Simulation summary

Within HSE06, a Ge vacancy near the interface of pseudomorphic Si0.5Ge0.5 on Si(001) (3.5 Å into the Si0.5Ge0.5 from interface 1) (remark: one site in one model; a nearby site is lower; a lower state of another sort isn't counted; this method missed its lab check) is found to have a 0/-1 CTL relative to the Si0.5Ge0.5 VBM of 0.31 eV.